Simulation summary

[B3LYP-D4/C-PCM] aqueous oxidation of the Si-Si bond of SiH2-SiH2 in the ring SiH2(SiH2)4 (a cluster model of amorphous silicon) by peracetic acid, explicit solvation by 3 extra waters, 1 molar etchant, oxidation in more than one elementary step (remark: this method missed its lab check): Gibbs energy rise at 25 °C (between the two points that set ωB97M-V's barrier) = 105.5 kJ/mol
[LAK on r2SCAN geometries] amorphous In-Zn oxide (In:Zn = 5:1), In atom (bonded to 6 O; 3.87 Å from the defect) at interstitial H (charge -1; as H on metal; nearest metals Zn at 1.8 Å, In at 2.0 Å, In at 3.3 Å, In at 3.3 Å and In at 3.4 Å) (remark: such values missed their lab check, which had only other elements; a learned potential made the glass; usually not the lowest form at this charge): quadrupole coupling C_Q of ¹¹⁵In = -268 MHz
[RPBE] a 6-atom Sn cluster on W(110), with half a layer of O in threefold hollows (2×1), unreacted with the surface (remark: the same calculation in r2SCAN+rVV10 missed its lab check; the flat form isn't level): energy of the heaped or upright form less the flat-lying form = 0.33 eV
[HISS] sinoite (disilicon dinitride oxide), Bi-for-Si substitution, M_tot = 0 μ_B at q = +1, M_tot = 1 μ_B at q = 0 (remark: such values missed their lab check): vertical emission energy if radiative (electron capture at charge +1) = 3.57 eV, vertical photoionization energy (electron release from charge 0) = 6.31 eV, vertical emission energy if radiative (hole capture at charge 0) = 1.12 eV, vertical photoionization energy (hole release from charge +1) = 3.86 eV
[HSE06 (partly with r2SCAN force constants) + T-matrix and Boltzmann transport] bixbyite In2O3 (Ia-3), Y on In's site, C2-symmetric In site, charge +2, no free-carrier scattering, 1e20 defects/cm³ (remark: the same calculation in r2SCAN missed its lab check on dopants that give free carriers): mean phonon-defect scattering rate from the mass change alone (0.5 THz) = 0.00074 ns⁻¹, mean phonon-defect scattering rate from the mass change alone (1 THz) = 0.012 ns⁻¹, mean phonon-defect scattering rate from the mass change alone (1.5 THz) = 0.061 ns⁻¹, mean phonon-defect scattering rate from the mass change alone (2 THz) = 0.21 ns⁻¹, mean phonon-defect scattering rate from the mass change alone (3 THz) = 1.5 ns⁻¹, mean phonon-defect scattering rate from the mass change alone (4 THz) = 6.2 ns⁻¹
[r2SCAN + one-dimensional multiphonon theory with HSE06 coupling] m-zirconium dioxide, Cl-for-O substitution, 3-fold Zr-coordinated O site, mean distance 2.09 Å, total magnetic moment 0 μB for q = +1 and 1 μB for q = 0 (remark: from an extrapolated curve; near or past the s-wave limit, so it only shows fast capture; such values missed their lab check badly, and real capture can be far faster): direct multiphonon capture cross-section at 300 K (electron capture at charge +1) = 4.2e-14 cm²
[rev-vdW-DF2] RhF₆ adsorbed on Si-terminated MnP-structured RhSi(011) (b < a < c) precovered with 10.1 F nm⁻², 1.58 nm² surface supercell (remark: the surface itself rearranges; it may split as it lands; the layer has a lower arrangement that the search missed; may include a further rebuilding of the surface): shortest bond from adsorbate F to surface Si = 1.69 Å, shortest bond from adsorbate F to surface Rh = 2.20 Å, longest Rh-F bond length within the adsorbate = 2.17 Å
[HSE06 hybrid DFT] rutile titanium dioxide, Al–F complex (Al_Ti–F_O), charge -1, spin 1/2, about C1 symmetry, nucleus: O with 3 Ti at 1.88 to 2.03 Å, 2.03 Å from the atom with the most spin, mean of 2 alike: isotropic ¹⁷O hyperfine coupling a = 5.93 MHz, axial ¹⁷O hyperfine coupling b (A∥ = a + 2b) = -2.62 MHz, quadrupole coupling eQVzz/h of ¹⁷O = 1.34 MHz, field-gradient asymmetry η = 0.88, net spin on the atom (in its Voronoi cell) = 0.015 electrons, net s spin on the atom (in its PAW sphere) = -0.001 electrons
[HSE06 on r2SCAN geometries] In-Ga-Zn oxide (amorphous, 1:1:2 metal atomic ratio), In atom (neighbours O at 2.09, 2.11, 2.16, 2.20 and 2.21 Å; nearest metal In at 3.03 Å; 6.34 Å from the defect) at an O vacancy with one H 3.1 Å away (charge 0; as H on metal; the missing O was bonded to 2 Ga and 1 Zn; the metals nearest to the vacant site are In at 1.9 Å, Zn at 2.2 Å, Ga at 2.7 Å, In at 3.0 Å and Ga at 3.1 Å) (remark: a learned potential made the glass; it may ionize in a larger cell; this form is never the stable one in HSE06): net s spin on the atom (in its PAW sphere) = 0.001 electrons, net p spin on the atom (in its PAW sphere) = 0.000 electrons, net d spin on the atom (in its PAW sphere) = 0.000 electrons
[r2SCAN meta-GGA] InGaZnO₄ (amorphous, low density, 5.24 g/cm³), Ga atom (neighbours O at 1.83, 1.89, 1.97, 1.99 and 2.02 Å; nearest metal Ga at 2.81 Å; 6.76 Å from the defect) at an O vacancy holding one H (charge 0; as H on metal; the missing O was bonded to 2 Ga and 1 Zn; nearest metals Zn at 1.8 Å, Ga at 2.0 Å, Ga at 2.8 Å, Ga at 3.7 Å and Ga at 4.0 Å) (remark: not checked against measurements; a learned potential made the glass; this method's Ga and In couplings were 30 to 70% too small in two measured radicals; the isotropic part lacks core polarization; this form is never the stable one in HSE06): isotropic ⁶⁹Ga hyperfine coupling = 61.6 MHz, principal ⁶⁹Ga hyperfine value (smallest in size) = 59.3 MHz, principal ⁶⁹Ga hyperfine value (middle in size) = 60.1 MHz, principal ⁶⁹Ga hyperfine value (largest in size) = 65.3 MHz
[r2SCAN on HSE06 geometries] zinc-blende gallium arsenide, Ag-for-Ga substitution, charge -1, spin 1/2, about C1 symmetry, nucleus: As with 3 Ga at 2.42 to 2.44 Å and 1 Ag at 2.55 Å, with the most spin (remark: sensitive to the k-mesh; the isotropic part lacks core polarization; in a test radical the isotropic part was over 25% off the all-electron value): isotropic ⁷⁵As hyperfine coupling a = 134 MHz, axial ⁷⁵As hyperfine coupling b (A∥ = a + 2b) = 92.3 MHz
[RPBE on rescaled rev-vdW-DF2 geometries] Mo_Si in C54-TiSi₂(131) (Si/Ti termination, site depth 4.6 Å), shortest axis a, longest axis c (remark: the same calculation in rev-vdW-DF2 missed its lab check on pure metals): substitution energy (Mo taken from solid Mo, Si returned to solid Si) = 1.64 eV